Computed values

With r2SCAN, we obtain for largely disordered Ni3Hf on top of amorphous ZrO2, interfacial oxygen 2 nm⁻² (remark: a learned potential made the glass; this method failed its lab check) an effective work function of 3.801 eV.

Calculations on TlZr on top of amorphous HfO2 with r2SCAN (remark: a learned potential made the glass; this method failed a lab check: effective work function on HfO₂) yield an effective work function of 3.728 eV.

Calculations on crystalline ReW on amorphous ZrO2 with 4.5 O/nm² between them with r2SCAN (remark: a learned potential made the glass; this method failed its lab check) yield an effective work function of 4.351 eV.

Calculations on W3Ir on top of amorphous Al2O3 with r2SCAN (remark: a learned potential made the glass; this method failed a lab check: effective work function on HfO₂) yield an effective work function of 4.213 eV.